Simulation summary

MACE-MPA-0 (machine-learned potential) gives Sn2Ge4Se2Te3S (space group Cm) (remark: doubtful: the cell and its end members may not have kept one structure) an alloy formation enthalpy from the P3m1 parent compounds SnGe₂SeTe₂ and SnGe₂SeS₂ of 8.187 meV per atom.
HSE06 gives SnGe2SeTeS (space group Cm) (remark: doubtful: it relaxed to a cell whose proportions differ from the given one's by over 8%) an alloy formation enthalpy from the P3m1 parent compounds SnGe₂SeTe₂ and SnGe₂SeS₂ of 14.42 meV per atom.